Relaxed structures from a DFT study of these cases:
- N on O's site with added F near the interface of amorphous SiO2 on amorphous InGaZnO4
- N on O's site near the interface of amorphous SiO2 on amorphous InGaZnO4

They can include metastable forms and reference structures, such as a clean host or a free molecule. Learned potentials proposed many of the starting structures, and made any amorphous part.

A periodic cell (FGa20In20NO149Si35Zn20, charge -2), relaxed in r2SCAN:
246
Lattice="11 0 0 0 11 0 0 0 26.3236" pbc="T T T"
O 6.914 4.517 0.012
O 7.651 9.921 0.145
Si 9.343 9.998 0.114
O 6.76 1.848 0.342
O 9.799 0.48 0.377
O 4.669 3.719 0.541
O 1.545 7.455 0.526
Zn 8.89 2.078 0.604
Zn 0.481 5.73 0.636
Ga 6.321 0.124 0.71
O 2.197 2.489 0.718
O 2.177 10.456 0.788
In 5.416 5.757 0.947
O 9.575 5.98 0.996
O 6.669 7.416 1.164
O 9.997 8.973 1.209
Zn 2.983 3.849 2.021
In 8.659 7.482 1.965
Ga 0.919 8.611 1.982
In 1.946 0.97 2.203
O 9.054 3.171 2.154
O 1.077 4.689 2.225
O 6.109 10.707 2.452
O 4.304 5.338 2.67
Zn 4.682 9.298 2.729
O 2.726 8.379 2.83
Ga 10.686 3.56 2.875
O 6.011 2.763 3.06
O 10.956 7.387 3.132
O 0.787 10.183 3.113
O 0.436 1.939 3.268
O 3.572 10.855 3.285
O 3.14 2.465 3.436
Zn 7.9 2.423 3.486
Ga 5.59 4.418 3.743
O 8.193 8.471 3.701
Zn 3.673 6.92 3.764
O 7.043 5.538 3.897
Zn 7.441 10.209 3.855
In 5.085 1.139 3.977
Zn 0.778 5.825 4.047
Ga 2.3 9.8 4.15
O 8.629 0.705 4.19
O 5.171 8.114 4.227
O 10.332 4.461 4.487
In 10.704 0.513 4.635
Zn 6.846 7.314 4.877
In 9.967 8.087 4.87
O 2.468 6.072 4.99
Ga 2.615 2.163 5.205
O 6.156 10.769 5.217
O 1.832 0.485 5.346
O 7.362 2.938 5.391
O 4.797 4.469 5.396
In 8.3 4.849 5.525
O 2.752 8.926 5.667
O 10.725 9.739 5.761
O 4.338 1.845 5.875
O 8.573 6.893 5.862
Zn 5.03 9.255 5.966
O 0.26 6.876 6.111
O 1.904 3.544 6.229
In 8.038 1.122 6.333
O 10.217 1.757 6.289
Zn 10.919 3.578 6.263
Ga 3.256 4.912 6.343
Ga 1.994 7.441 6.507
Ga 5.677 3.329 6.637
O 6.187 7.862 6.932
O 9.591 4.673 7.237
In 2.047 10.402 7.24
O 6.816 4.671 7.327
O 8.267 10.315 7.328
O 6.211 1.661 7.5
O 3.276 6.4 7.461
Ga 10.116 6.487 7.573
O 4.238 10.081 7.573
Ga 4.526 0.892 7.671
Zn 10.141 9.681 7.651
O 4.057 3.837 7.872
Ga 7.556 8.689 7.867
O 2.748 1.272 8.043
O 1.566 8.505 8.064
Zn 5.299 6.748 8.299
O 9.273 8.001 8.261
Zn 10.45 1.596 8.351
O 8.561 2.117 8.368
Ga 2.438 2.984 8.54
Ga 8.005 3.931 8.548
O 0.384 10.904 8.459
O 0.6 3.172 8.842
O 0.467 6.008 8.81
Ga 6.867 1.391 9.296
In 2.221 7.042 9.477
O 5.048 0.732 9.593
O 4.249 7.773 9.633
O 6.873 9.062 9.554
O 8.914 5.014 9.738
O 6.636 3.211 9.767
Zn 4.888 4.188 9.8
Ga 10.742 4.58 9.753
In 4.805 9.689 9.907
O 6.034 5.877 10.057
Zn 1.006 9.906 10.154
O 3.19 3.117 10.28
O 3.318 5.69 10.684
O 7.654 0.644 10.765
In 8.438 9.602 10.84
O 2.87 10.341 10.833
O 10.317 10.51 10.858
Ga 7.783 5.895 11.079
O 1.341 8.165 11.107
In 3.402 1.299 11.254
O 9.687 2.595 11.292
Ga 4.797 6.777 11.336
Zn 2.211 4.319 11.534
O 0.347 4.992 11.45
O 9.007 7.362 11.454
In 7.558 2.592 11.708
Ga 10.594 1.098 11.82
O 1.331 1.728 11.987
O 5.435 2.116 12.056
O 4.689 8.685 12.085
F 6.578 7.057 12.171
In 0.088 6.985 12.331
N 7.774 4.557 12.43
Zn 9.853 4.124 12.618
O 7.518 9.598 12.715
In 2.68 8.999 12.773
O 4.539 5.806 13.096
Zn 8.408 7.932 13.341
O 9.954 0.211 13.397
O 3.519 1.19 13.428
O 2.137 6.938 13.403
O 2.428 4.259 13.473
Zn 7.912 0.254 13.633
Si 5.097 1.611 13.586
O 10.272 8.519 13.585
Ga 5.759 9.293 13.567
O 5.918 0.208 13.849
O 10.044 5.793 13.767
O 1.333 10.161 13.797
In 6.228 4.557 13.865
Si 3.094 5.702 13.891
O 8.146 2.115 14.016
In 1.749 2.269 14.013
O 10.7 2.908 14.051
Si 10.775 9.967 14.093
O 5.362 2.83 14.576
O 6.87 8.107 14.62
O 4.082 9.219 14.595
Si 9.375 2.635 14.948
Si 9.69 5.556 15.318
O 8.966 4.109 15.543
O 3.357 5.742 15.5
O 6.28 5.64 15.559
O 10.291 10.082 15.661
O 8.689 6.727 15.838
Si 7.069 6.987 15.793
O 2 2.158 16.009
Si 4.003 9.755 16.128
O 9.698 1.623 16.184
O 0.071 5.596 16.158
O 5.333 10.629 16.394
O 2.706 10.64 16.501
Si 9.479 0.079 16.626
O 7.877 10.811 16.573
O 4.471 3.825 16.992
Si 3.613 5.177 16.988
Si 2.432 1.124 17.129
O 6.593 7.624 17.201
O 4.089 8.549 17.203
Si 6.49 0.225 17.306
O 6.313 1.833 17.403
Si 0.63 5.483 17.646
O 2.143 4.921 17.667
Si 4.975 2.612 17.902
Si 5.164 7.603 17.947
O 3.767 1.544 17.978
O 4.43 6.171 17.988
O 9.969 10.809 18.141
O 1.29 1.03 18.279
O 0.629 6.984 18.283
O 10.628 4.553 18.532
O 6.411 10.614 18.818
Si 10.926 0.738 19.048
O 10.054 2.077 19.335
O 5.369 3.176 19.381
O 5.599 8.146 19.43
Si 1.186 7.379 19.73
O 2.619 8.137 19.665
Si 10.352 3.585 19.788
Si 5.817 9.669 19.974
O 0.263 0.017 20.45
O 3.122 3.959 20.466
O 0.165 8.376 20.499
O 4.31 10.046 20.474
O 1.384 6.026 20.583
O 0.658 3.513 20.726
Si 4.712 3.869 20.66
O 9.128 4.14 20.721
O 5.21 5.4 20.869
Si 3.32 8.858 20.944
Si 1.79 4.566 21.113
Si 0.577 9.715 21.331
O 6.729 9.784 21.298
O 4.035 7.69 21.834
O 2.133 9.579 21.77
O 5.028 3.006 21.991
Si 5.001 6.421 22.102
Si 8.847 3.938 22.301
O 6.487 6.932 22.43
O 7.592 2.96 22.528
O 1.937 4.722 22.707
O 10.771 9.817 22.703
Si 6.73 10.334 22.838
O 6.064 0.81 22.927
O 8.896 7.994 22.851
Si 6.138 2.412 22.996
O 10.191 3.408 23.017
O 8.527 5.364 23.064
O 8.303 10.556 23.203
Si 7.847 6.845 23.251
O 4.391 5.553 23.355
Si 9.421 9.423 23.446
Si 2.937 5.052 23.917
O 6.049 9.306 23.854
O 5.81 2.921 24.496
Si 10.605 3.402 24.592
O 2.376 6.336 24.739
O 0.779 2.317 24.81
O 2.995 3.679 24.781
O 7.578 6.89 24.854
O 9.741 9.31 25.015
O 3.046 0.914 25.088
O 2.855 9.061 25.079
O 10.941 4.889 25.191
O 9.171 3.12 25.332
Si 2.288 2.345 25.431
In 8.731 5.22 25.649
Si 2.759 7.561 25.735
In 6.186 8.42 25.676
Si 3.202 10.467 25.875
Si 5.982 3.186 26.085
O 4.309 7.254 26.221
O 4.808 10.28 26.318

A periodic cell (FGa20In20NO149Si35Zn20, charge +3, net moment 1 μB), relaxed in r2SCAN:
246
Lattice="11 0 0 0 11 0 0 0 26.3236" pbc="T T T"
Si 9.369 10.053 0.151
O 4.69 10.213 0.189
O 7.705 10.034 0.265
O 6.738 1.84 0.365
Zn 8.792 2.081 0.456
Zn 0.5 5.692 0.51
O 1.637 7.349 0.526
O 9.948 0.522 0.592
O 4.625 3.639 0.598
Ga 6.243 0.118 0.735
O 1.968 2.357 0.69
O 1.949 10.247 0.761
In 5.429 5.742 0.945
O 9.59 5.948 0.948
O 6.661 7.449 1.132
O 10.072 8.987 1.157
In 0.856 0.785 1.627
In 8.661 7.516 1.792
Zn 2.957 3.624 1.927
Ga 1.02 8.605 1.867
O 9.154 3.193 2
O 1.119 4.685 2.159
O 6.083 10.852 2.522
O 4.296 5.479 2.663
Zn 4.607 9.491 2.727
Ga 10.737 3.604 2.798
O 2.743 8.531 2.833
O 0.015 7.421 3.032
Zn 7.9 2.484 3.209
O 6.084 2.883 3.192
O 0.607 10.199 3.164
O 0.476 1.987 3.289
O 3.558 0.038 3.386
O 8.187 8.587 3.522
O 3.402 2.91 3.664
Zn 3.704 7.054 3.705
Ga 5.432 4.499 3.779
O 6.963 5.613 3.773
Zn 0.862 5.873 3.833
Zn 7.505 10.352 3.768
In 5.048 1.292 4.012
O 8.593 0.945 4.13
Ga 2.237 10.017 4.065
O 5.172 8.291 4.305
O 10.392 4.469 4.45
Zn 6.894 7.434 4.642
In 9.981 8.259 4.641
In 10.619 0.679 4.751
O 2.431 6.186 4.944
Ga 2.578 2.239 5.131
In 8.413 4.941 5.136
O 6.32 10.987 5.289
O 1.664 0.658 5.455
O 4.829 4.721 5.518
O 2.561 9.143 5.633
O 7.287 3.256 5.72
O 8.611 6.948 5.675
O 10.031 9.952 5.775
O 4.255 1.865 5.98
O 0.216 7.149 5.991
Zn 5.185 9.432 5.954
In 7.83 1.233 6.242
O 1.787 3.557 6.286
Zn 10.787 3.604 6.333
Ga 3.142 5.013 6.258
O 9.917 1.852 6.447
Ga 1.965 7.581 6.384
Ga 5.687 3.605 6.762
O 6.358 8.193 7.039
O 9.389 4.818 7.135
Ga 10.016 6.623 7.309
In 2.142 10.562 7.269
O 3.261 6.571 7.377
O 4.298 10.187 7.547
Zn 10.474 9.557 7.608
Ga 4.601 1.018 7.709
O 6.157 2.022 7.733
O 3.802 3.947 7.78
O 6.409 5.005 7.879
Zn 5.316 6.784 7.878
O 1.497 8.669 8.027
O 7.848 10.86 8.005
Ga 7.643 8.994 8.065
O 9.302 8.134 8.171
O 2.824 1.298 8.34
Ga 2.18 3.022 8.304
O 0.337 0.049 8.416
Zn 10.199 1.644 8.476
Ga 8.049 4.325 8.484
O 0.527 6.144 8.522
O 0.371 3.297 8.717
O 8.429 2.558 8.913
Ga 7.111 1.155 9.258
In 2.255 7.171 9.366
Zn 4.225 4.511 9.523
O 4.534 7.614 9.536
O 5.245 0.62 9.646
Ga 10.8 4.866 9.598
O 8.998 5.525 9.6
In 4.819 9.605 9.846
O 7.318 8.681 9.921
Zn 0.918 9.862 10.053
O 2.863 3.161 10.166
Ga 8.105 6.963 10.416
O 5.721 3.861 10.538
O 2.835 10.176 10.495
N 6.797 4.481 10.572
O 3.293 5.775 10.662
In 3.131 1.208 10.783
O 6.513 6.028 10.861
O 7.671 0.698 10.962
O 1.357 8.161 11.043
O 10.479 10.732 10.952
O 0.432 5.133 11.301
In 8.639 9.858 11.331
Ga 4.771 6.736 11.413
O 9.862 2.606 11.604
Zn 2.204 4.301 11.563
O 9.198 7.673 11.672
O 4.83 8.549 12.033
In 7.902 2.441 12.148
Ga 10.821 1.096 12.188
O 1.551 1.769 12.223
In 0.257 7.055 12.436
O 3.981 0.395 12.505
O 5.894 2.375 12.641
Zn 10.557 4.015 12.721
In 2.825 9.237 12.71
F 7.577 4.39 13.016
O 4.515 5.668 13.068
O 7.64 9.518 13.138
Si 5.006 1.227 13.427
O 2.265 7.079 13.387
O 9.926 0.036 13.502
O 2.256 4.4 13.498
Ga 5.802 9.146 13.643
O 10.185 5.638 13.676
Zn 8.555 7.829 13.665
O 1.381 10.235 13.774
Si 3.071 5.778 13.918
O 10.448 8.406 13.857
In 5.652 4.037 13.982
O 5.961 0.098 14.058
O 8.277 2.026 14.248
In 2.044 2.334 14.245
O 10.883 2.683 14.168
O 6.568 7.51 14.242
Zn 7.915 0.114 14.326
Si 10.883 9.912 14.259
O 4.213 2.317 14.372
O 4.118 9.182 14.568
Si 9.559 2.561 15.122
Si 9.764 5.513 15.247
O 8.567 6.615 15.448
O 6.332 5.099 15.513
O 3.454 5.686 15.485
O 9.195 4.055 15.62
Si 6.897 6.58 15.55
O 10.454 10.075 15.827
O 0.055 5.816 16.143
O 1.872 2.035 16.2
Si 4.038 9.62 16.155
O 9.822 1.578 16.369
O 5.446 10.341 16.491
O 2.792 10.576 16.474
O 7.95 10.812 16.477
Si 9.577 0.033 16.783
O 4.366 3.678 16.924
O 6.485 7.347 16.898
Si 3.585 5.09 17.011
O 4.029 8.335 17.121
Si 6.538 0.146 17.325
Si 2.42 0.972 17.252
O 6.233 1.74 17.29
O 2.082 4.922 17.585
Si 0.588 5.547 17.643
Si 4.93 2.524 17.913
Si 5.18 7.459 17.859
O 4.464 6.017 18.008
O 3.756 1.431 18.068
O 0.625 7.006 18.333
O 9.883 10.736 18.32
O 1.293 0.723 18.375
O 10.58 4.565 18.445
O 6.602 10.605 18.843
Si 10.907 0.68 19.178
O 5.774 8.103 19.23
O 10.1 2.077 19.276
O 5.376 3.169 19.329
Si 10.356 3.597 19.725
O 2.665 8.076 19.659
Si 1.2 7.392 19.779
Si 5.928 9.585 19.915
O 4.402 9.953 20.327
O 3.163 4.08 20.384
O 0.223 8.445 20.517
O 0.205 0.079 20.633
O 0.693 3.526 20.614
Si 4.74 3.884 20.625
O 9.126 4.141 20.656
O 1.345 6.051 20.66
O 5.336 5.375 20.882
Si 3.389 8.832 20.9
Si 1.802 4.569 21.08
O 6.751 9.651 21.298
Si 0.661 9.739 21.399
O 2.247 9.626 21.723
O 4.11 7.668 21.798
O 4.976 2.983 21.95
Si 5.045 6.385 22.113
Si 8.834 3.96 22.234
O 7.535 3.054 22.509
O 6.492 6.941 22.54
O 1.947 4.578 22.685
O 6.119 0.812 22.792
O 10.926 9.742 22.818
Si 6.808 10.35 22.777
Si 6.112 2.409 22.94
O 10.177 3.373 22.919
O 8.934 8.031 22.899
O 8.59 5.386 23.039
O 8.398 10.606 23.05
O 4.379 5.489 23.327
Si 7.906 6.856 23.265
Si 9.48 9.476 23.42
Si 2.939 4.95 23.883
O 6.16 9.44 23.934
O 5.746 2.821 24.482
Si 10.577 3.332 24.483
O 0.722 2.211 24.724
O 2.36 6.228 24.716
O 2.963 3.59 24.805
O 7.663 6.886 24.884
O 9.717 9.512 25.015
O 2.877 8.976 25.077
O 2.965 0.805 25.171
O 9.12 3.042 25.203
O 10.912 4.787 25.155
Si 2.209 2.261 25.389
In 8.721 5.151 25.603
In 6.206 8.37 25.622
Si 2.803 7.452 25.678
Si 3.117 10.357 25.927
Si 5.912 3.15 26.054
O 4.368 7.163 26.113
O 6.856 4.482 26.286

A periodic cell (FGa20In20NO149Si35Zn20, charge +1, net moment 1 μB), relaxed in r2SCAN:
246
Lattice="11 0 0 0 11 0 0 0 26.3236" pbc="T T T"
Si 9.328 10.089 0.115
O 4.757 10.298 0.071
O 7.635 9.979 0.186
O 6.732 1.902 0.407
O 9.78 0.559 0.453
O 1.559 7.484 0.513
Zn 8.851 2.156 0.592
O 4.651 3.759 0.578
Zn 0.46 5.793 0.579
Ga 6.291 0.167 0.728
O 2.17 2.507 0.728
O 2.106 10.427 0.811
In 5.414 5.811 0.923
O 9.553 6.031 0.988
O 6.641 7.491 1.162
O 10.013 9.046 1.184
In 8.637 7.579 1.889
Ga 0.936 8.729 1.889
Zn 3.021 3.883 1.966
In 1.913 1.005 2.192
O 9.078 3.229 2.179
O 1.092 4.739 2.185
O 6.07 10.8 2.495
O 4.323 5.416 2.682
Zn 4.637 9.384 2.677
Ga 10.726 3.61 2.846
O 2.74 8.459 2.824
O 10.997 7.477 3.078
O 0.752 10.247 3.146
O 6.036 2.848 3.171
O 3.527 10.94 3.325
O 0.492 2.025 3.35
O 3.177 2.552 3.449
Zn 7.889 2.47 3.454
Zn 3.696 7.002 3.744
O 8.188 8.553 3.673
Ga 5.578 4.517 3.775
Zn 7.429 10.294 3.844
O 7.038 5.636 3.896
Zn 0.839 5.912 3.891
In 5.049 1.219 4.004
Ga 2.273 9.836 4.141
O 8.583 0.826 4.23
O 5.165 8.238 4.246
O 10.402 4.524 4.481
In 10.664 0.601 4.657
Zn 6.869 7.416 4.849
In 9.998 8.179 4.774
O 2.45 6.139 4.95
Ga 2.568 2.211 5.164
In 8.44 4.927 5.322
O 6.202 10.917 5.279
O 1.768 0.564 5.412
O 4.801 4.583 5.447
O 7.312 3.15 5.603
O 2.682 9.018 5.7
O 8.638 6.941 5.832
O 10.563 9.842 5.777
O 4.266 1.89 5.935
Zn 5.07 9.35 5.942
O 0.251 7.009 6.088
O 10.117 1.835 6.322
O 1.88 3.559 6.283
Zn 10.879 3.627 6.292
Ga 3.186 4.964 6.273
In 7.928 1.202 6.351
Ga 1.962 7.518 6.503
Ga 5.661 3.49 6.72
O 6.233 7.956 6.898
O 9.472 4.744 7.231
In 2.017 10.477 7.252
O 3.234 6.441 7.406
Ga 10.034 6.59 7.452
O 8.144 10.481 7.535
O 6.151 1.829 7.623
Zn 10.021 9.806 7.643
O 4.272 10.137 7.569
Ga 4.525 0.958 7.674
O 6.529 4.893 7.726
O 4.001 3.919 7.898
Ga 7.528 8.77 7.929
Zn 5.329 6.601 8.036
O 1.631 8.588 8.165
O 2.764 1.251 8.268
Zn 10.379 1.637 8.338
O 9.241 8.064 8.28
Ga 2.416 3.044 8.447
O 8.504 2.215 8.473
O 0.332 10.956 8.459
Ga 7.959 4.016 8.585
O 0.48 6.104 8.683
O 0.58 3.206 8.778
Ga 6.861 1.454 9.397
In 2.327 6.976 9.409
O 4.408 7.599 9.508
Ga 10.831 4.681 9.611
O 5.063 0.69 9.686
O 6.882 9.007 9.658
In 4.806 9.589 9.735
Zn 4.905 4.155 9.837
O 8.996 5.029 9.756
O 6.657 3.255 10.009
Zn 0.914 9.632 9.97
O 3.17 3.068 10.249
O 3.463 5.585 10.632
O 6.27 5.97 10.612
O 2.852 10.084 10.706
In 3.089 1.109 10.836
O 10.312 10.335 10.85
O 7.609 0.647 10.886
Ga 8.041 6.095 10.937
In 8.369 9.628 10.975
O 1.385 8.002 11.091
O 0.501 4.979 11.318
O 9.712 2.483 11.418
Ga 4.785 6.713 11.37
Zn 2.351 4.254 11.535
O 9.014 7.466 11.613
Ga 10.561 0.892 11.819
O 1.259 1.601 11.921
In 7.678 2.504 11.915
O 4.756 8.476 12.067
N 8.069 4.658 12.272
In 0.149 6.921 12.363
Zn 10.53 3.827 12.579
O 5.749 2.692 12.718
In 2.693 8.976 12.703
O 3.602 1.076 12.902
O 7.577 9.463 12.924
O 4.502 5.695 13.18
O 9.906 0.045 13.41
F 7.376 5.112 13.397
O 2.12 6.907 13.447
O 2.387 4.175 13.476
O 5.923 0.125 13.641
Si 5.026 1.467 13.579
O 10.176 5.523 13.644
Zn 8.52 7.896 13.616
Ga 5.751 9.16 13.553
O 10.416 8.389 13.728
O 1.362 10.203 13.753
Zn 7.904 0.154 13.909
Si 3.015 5.643 13.917
In 1.884 1.946 13.953
O 8.204 2.069 14.084
O 10.841 2.683 14.105
Si 10.83 9.899 14.153
In 5.408 4.104 14.418
O 6.614 7.691 14.424
O 4.065 9.222 14.506
O 4.705 2.255 14.943
Si 9.485 2.545 14.991
Si 9.758 5.461 15.215
O 9.107 4.026 15.547
O 3.398 5.578 15.507
O 8.636 6.639 15.465
O 6.35 5.27 15.705
Si 6.982 6.72 15.682
O 10.365 10.037 15.717
O 1.971 1.996 15.945
O 0.054 5.701 16.13
Si 4.037 9.691 16.078
O 9.76 1.56 16.238
O 5.39 10.555 16.275
O 7.892 10.806 16.426
O 2.733 10.534 16.477
Si 9.508 0.023 16.667
Si 2.412 1.009 17.114
O 4.405 3.768 17.053
Si 3.549 5.127 17.074
O 6.623 7.442 17.076
O 4.175 8.451 17.092
Si 6.502 0.186 17.237
O 6.274 1.786 17.371
O 2.06 4.933 17.673
Si 0.55 5.525 17.653
Si 4.93 2.523 17.94
Si 5.224 7.524 17.899
O 3.729 1.45 17.975
O 4.417 6.13 18
O 1.233 0.903 18.214
O 9.879 10.765 18.204
O 0.562 7.015 18.287
O 10.542 4.57 18.486
O 6.47 10.545 18.722
Si 10.889 0.715 19.062
O 10.055 2.085 19.281
O 5.703 8.103 19.339
O 5.327 3.087 19.408
O 2.598 8.13 19.605
Si 1.153 7.403 19.73
Si 10.317 3.595 19.762
Si 5.859 9.63 19.909
O 4.334 9.998 20.334
O 3.113 4.013 20.428
O 0.248 0.053 20.48
O 0.16 8.417 20.502
O 1.347 6.046 20.574
O 0.644 3.537 20.668
Si 4.694 3.856 20.669
O 9.097 4.131 20.705
O 5.254 5.37 20.854
Si 3.329 8.851 20.87
Si 1.769 4.585 21.092
Si 0.6 9.742 21.342
O 6.725 9.789 21.253
O 4.053 7.68 21.745
O 2.174 9.606 21.712
O 4.961 3.015 22.021
Si 5.012 6.416 22.066
Si 8.82 3.971 22.292
O 6.481 6.958 22.42
O 7.537 3.035 22.543
O 1.92 4.707 22.689
O 10.825 9.823 22.735
Si 6.749 10.37 22.787
O 6.066 0.835 22.875
O 8.896 8.043 22.859
Si 6.103 2.434 23.001
O 10.163 3.425 23.004
O 8.538 5.41 23.051
O 8.328 10.609 23.112
Si 7.847 6.887 23.236
O 4.371 5.566 23.32
Si 9.431 9.479 23.425
O 6.08 9.367 23.839
Si 2.924 5.057 23.892
O 5.768 2.891 24.523
Si 10.578 3.434 24.576
O 2.364 6.344 24.719
O 0.746 2.346 24.821
O 2.977 3.696 24.79
O 7.567 6.93 24.844
O 9.701 9.425 25.008
O 3.001 0.92 25.131
O 2.843 9.084 25.072
O 10.913 4.924 25.174
O 9.139 3.166 25.322
Si 2.255 2.368 25.43
In 8.712 5.266 25.624
In 6.184 8.463 25.643
Si 2.759 7.572 25.701
Si 3.158 10.471 25.896
Si 5.952 3.218 26.094
O 4.312 7.279 26.182
O 6.886 4.555 26.319

A periodic cell (FGa20In20NO149Si35Zn20, charge +4), relaxed in r2SCAN:
246
Lattice="11 0 0 0 11 0 0 0 26.3236" pbc="T T T"
Si 9.376 10.015 0.135
Zn 8.818 2.03 0.344
O 7.712 10.01 0.263
O 4.662 10.211 0.298
O 6.763 1.829 0.381
Zn 0.528 5.688 0.469
O 1.67 7.332 0.53
O 9.96 0.488 0.553
O 4.66 3.602 0.645
Ga 6.262 0.1 0.739
O 1.959 2.337 0.693
O 1.919 10.224 0.771
In 5.451 5.73 0.959
O 9.62 5.927 0.962
O 6.696 7.427 1.125
O 10.087 8.976 1.163
In 0.834 0.772 1.624
In 8.686 7.501 1.802
Ga 1.042 8.598 1.846
O 9.22 3.154 1.887
Zn 2.982 3.581 1.918
O 1.173 4.676 2.123
O 6.133 10.902 2.542
Ga 10.778 3.595 2.725
O 4.33 5.49 2.683
Zn 4.614 9.533 2.652
O 2.753 8.556 2.825
O 0.041 7.419 3.016
Zn 7.98 2.422 3.061
O 0.603 10.202 3.211
O 0.49 1.985 3.281
O 3.583 0.07 3.376
O 6.24 2.906 3.475
O 8.207 8.587 3.536
O 3.492 2.934 3.679
Zn 3.745 7.091 3.688
Ga 5.42 4.515 3.831
O 6.956 5.645 3.816
Zn 0.927 5.874 3.765
Zn 7.521 10.352 3.806
In 5.089 1.286 4.041
Ga 2.269 10.039 4.052
O 8.614 0.967 4.154
O 5.197 8.343 4.261
O 10.413 4.471 4.362
In 10.02 8.286 4.612
Zn 6.907 7.47 4.697
In 10.652 0.659 4.763
O 2.459 6.214 4.921
In 8.459 4.949 5.057
Ga 2.644 2.263 5.151
O 6.348 0.013 5.329
O 1.709 0.688 5.461
O 4.841 4.752 5.575
O 2.637 9.184 5.626
O 8.675 6.944 5.691
O 10.015 9.937 5.822
Zn 5.131 9.452 5.921
O 4.309 1.915 6.035
O 0.257 7.206 5.971
O 7.408 3.426 6.146
Zn 10.868 3.578 6.204
In 7.862 1.294 6.25
O 1.837 3.588 6.275
Ga 3.138 5.053 6.273
Ga 2.008 7.622 6.345
O 9.975 1.86 6.425
Ga 5.585 3.62 6.873
O 9.533 4.794 7.024
O 6.365 8.184 6.955
Ga 10.058 6.595 7.233
In 2.151 10.582 7.282
O 3.264 6.613 7.365
Zn 10.527 9.472 7.622
O 4.31 10.184 7.562
Ga 4.607 1.002 7.775
O 6.104 2.063 7.858
O 3.793 4.023 7.865
Zn 5.321 6.8 7.885
O 6.33 5.011 8.049
O 1.487 8.667 7.988
Ga 7.588 9.074 7.984
O 7.849 10.905 7.967
Ga 8.069 4.212 8.132
O 9.245 8.046 8.245
O 0.342 0.015 8.409
O 2.827 1.312 8.363
Ga 2.237 3.055 8.385
Zn 10.251 1.634 8.463
O 0.483 6.15 8.533
O 8.476 2.536 8.849
O 0.436 3.267 8.794
Ga 7.134 1.174 9.27
In 2.233 7.151 9.335
O 8.924 5.457 9.436
Zn 4.402 4.472 9.64
Ga 10.741 4.83 9.566
O 4.527 7.597 9.552
O 5.245 0.587 9.699
O 7.309 8.729 9.831
In 4.832 9.582 9.887
Ga 8.508 7.204 9.959
Zn 0.915 9.888 10.095
O 3.014 3.151 10.226
O 2.834 10.172 10.506
O 6.087 4.093 10.63
O 3.248 5.743 10.638
In 3.133 1.188 10.813
N 6.932 4.946 10.936
O 10.469 10.81 10.917
O 7.649 0.692 10.972
O 6.514 6.156 11.004
O 1.356 8.156 11.007
O 0.376 5.112 11.279
Ga 4.62 6.764 11.443
In 8.658 9.894 11.379
Zn 2.143 4.255 11.548
O 9.287 7.733 11.502
O 9.741 2.63 11.62
O 4.783 8.555 12.043
Ga 10.769 1.157 12.187
O 1.506 1.833 12.188
In 7.803 2.378 12.228
In 0.257 7.047 12.397
O 3.857 0.38 12.598
O 5.761 2.371 12.603
Zn 10.451 4.037 12.709
In 2.803 9.275 12.749
F 7.456 4.317 13.122
O 4.472 5.647 13.063
O 7.619 9.453 13.134
O 9.843 0.007 13.438
Si 4.947 1.206 13.449
O 2.242 7.08 13.371
O 2.206 4.397 13.495
Zn 8.523 7.743 13.594
Ga 5.786 9.099 13.647
O 10.106 5.668 13.654
O 1.305 10.249 13.745
O 10.393 8.39 13.795
Si 3.029 5.769 13.914
O 5.948 0.074 13.997
O 10.814 2.638 14.121
In 5.541 3.994 14.101
In 1.991 2.336 14.236
O 6.548 7.447 14.207
Si 10.81 9.898 14.215
O 8.21 1.979 14.298
Zn 7.88 0.05 14.368
O 4.188 2.283 14.441
O 4.108 9.155 14.581
Si 9.516 2.538 15.124
Si 9.735 5.513 15.246
O 3.436 5.672 15.474
O 8.54 6.608 15.472
O 9.181 4.043 15.597
O 6.305 5.092 15.564
Si 6.872 6.572 15.559
O 10.382 10.057 15.78
O 0.043 5.804 16.121
O 1.829 2.056 16.191
Si 4.022 9.632 16.16
O 9.811 1.56 16.367
O 2.774 10.604 16.422
O 5.429 10.366 16.468
O 7.923 10.806 16.49
Si 9.553 0.016 16.78
O 4.357 3.685 16.918
O 6.439 7.392 16.867
Si 3.568 5.095 17.011
Si 2.397 0.984 17.228
O 4 8.375 17.159
Si 6.512 0.15 17.337
O 6.219 1.745 17.298
O 2.066 4.921 17.577
Si 0.568 5.535 17.631
Si 4.912 2.529 17.914
Si 5.157 7.477 17.864
O 3.733 1.438 18.045
O 4.446 6.032 17.995
O 0.595 6.984 18.339
O 9.883 10.704 18.306
O 1.282 0.705 18.351
O 10.565 4.536 18.414
O 6.565 10.601 18.851
Si 10.902 0.658 19.164
O 5.769 8.094 19.237
O 10.092 2.053 19.255
O 5.35 3.168 19.331
Si 10.351 3.573 19.7
O 2.637 8.044 19.669
Si 1.166 7.372 19.788
Si 5.903 9.576 19.928
O 4.372 9.931 20.327
O 3.159 4.107 20.403
O 0.195 8.436 20.517
O 0.207 0.068 20.62
O 0.694 3.508 20.585
Si 4.734 3.888 20.634
O 9.116 4.112 20.625
O 1.298 6.038 20.684
O 5.354 5.371 20.887
Si 3.365 8.807 20.905
Si 1.781 4.559 21.088
O 6.72 9.645 21.317
Si 0.644 9.728 21.396
O 2.225 9.598 21.733
O 4.097 7.651 21.802
O 4.973 2.984 21.958
Si 5.039 6.375 22.116
Si 8.833 3.938 22.204
O 7.541 3.029 22.501
O 6.473 6.942 22.576
O 1.927 4.547 22.699
O 6.098 0.807 22.804
O 10.901 9.753 22.811
Si 6.779 10.342 22.796
Si 6.112 2.404 22.939
O 10.193 3.37 22.878
O 8.923 8.017 22.865
O 8.588 5.367 22.996
O 8.367 10.584 23.084
Si 7.914 6.83 23.242
O 4.37 5.466 23.319
Si 9.463 9.453 23.41
Si 2.935 4.929 23.882
O 6.113 9.459 23.97
Si 10.59 3.334 24.44
O 5.761 2.815 24.492
O 0.728 2.209 24.712
O 2.37 6.213 24.722
O 2.973 3.578 24.825
O 7.703 6.86 24.87
O 9.707 9.444 25.009
O 9.121 3.049 25.141
O 10.916 4.784 25.133
O 2.906 8.966 25.101
O 2.966 0.786 25.194
Si 2.209 2.247 25.39
In 8.741 5.138 25.611
In 6.25 8.321 25.602
Si 2.833 7.434 25.678
Si 3.115 10.343 25.958
Si 5.931 3.137 26.061
O 4.398 7.138 26.109
O 6.87 4.471 26.299
